isolated neutral Nb–Cs diatomic system, energetically most favorable electronic state identified
functional: scalar-relativistic r2SCAN
highest occupied orbital energy (2.4 Å apart): -2.65 eV
highest occupied orbital energy (2.6 Å apart): -2.71 eV
highest occupied orbital energy (2.8 Å apart): -2.47 eV

Lu-substituted wurtzite Al0.75Sc0.25N (2.08% cation-site substitution), stress-free, Al35Sc12LuN48 SQS supercell, one configuration
functional: r2SCAN+rVV10
volume per cation site: 22.66 Å³
c/a ratio: 1.551
mean internal parameter u: 0.3912

a 2-atom Ru cluster on hydroxylated α-Al2O3(0001), with 15.3 bridging OH per nm², lowest form found, unreacted with the surface
functional: PBEsol
remark: the same calculation in r2SCAN+rVV10 missed its lab check
energy per atom relative to the bulk metal: 4.77 eV
binding energy per atom against free atoms (positive if bound): 2.99 eV

amorphous Si3N4, surface groups: 4.3 NH2/nm² + 4.3 NH/nm², reaction Ru(tmm)(CO)3 → Ru(tmm)(CO)2* + CO (Ru(tmm)(CO)3 = tricarbonyl(trimethylenemethane)ruthenium) at a full inhibitor layer of 1,2,4-triazole (bound by triazole + NH2* → C2H2N3* + NH3; 3.4 per nm²), less one molecule per cell,, in-plane cell area 1.16 nm², pressure of the gas 10 Pa
functional: transition-state theory on HSE06-D3(BJ)//r2SCAN+rVV10
remark: not checked against measurements; its edge-sharing tetrahedra may be unusually reactive; one patch of a glass that a learned potential made; the slab has a lower form; with estimated vibrations
log10 of the rate constant of the reaction from the adsorbed state in s⁻¹ (250 °C): -5.8

bare Ru(0001) slab, reaction [I]* + Hf(NMe2)4 → NMe2* + [I]Hf(NMe2)3* (Hf(NMe2)4 = tetrakis(dimethylamido)hafnium) at a full inhibitor layer of iodoethane (bound by EtI → C2H4* + I* + ½ H2; 2.5 per nm²), less one molecule per cell,, in-plane cell area 1.57 nm², pressure of the gas 10 Pa
functional: transition-state theory on rev-vdW-DF2//r2SCAN+rVV10
remark: not checked against measurements; with estimated vibrations
log10 of the rate constant of the reaction from the adsorbed state in s⁻¹ (250 °C): 6.4

m-hafnium(IV) oxide, Hf vacancy, spin-polarized, total moment 1 μB at charge state -1 and 0 μB at charge state -2, not the lowest-energy structure but a metastable one at charge state -2
functional: HISS
remark: one charge is never the lowest (negative U); this method missed its lab check
transition level above valence band (-1/-2): 3.00 eV
transition level below conduction band (-1/-2): 3.58 eV

Er-substituted AlN in the layered hexagonal phase, kept flat, with Er at 4.17% cation-site occupancy, stress-free, Al46Er2N48 SQS supercell, one configuration
functional: HSE06 on r2SCAN+rVV10 geometries
remark: not checked against measurements; 4f levels left out
highest filled level relative to the wurtzite phase's (aligned at the anions): 1.25 eV
lowest empty level relative to the wurtzite phase's (aligned at the anions): 0.26 eV

Si(111) with one H on each top Si atom, etch step Cl2(g) → Cl (on a further Si) + Cl (on a further Si), with the surface's Si-Si and Si-Si parted (the first reaction of Cl2 near the Si-Si back bond of (*Si)SiCl3; once the site has reacted with 2 HCl), 1.15 nm² surface cell
functional: HSE06-D3(BJ)//r2SCAN+rVV10
remark: not checked against measurements
adsorption energy before reaction (negative if bound): -0.29 eV
reaction energy (from the separated reactants to the product): -0.81 eV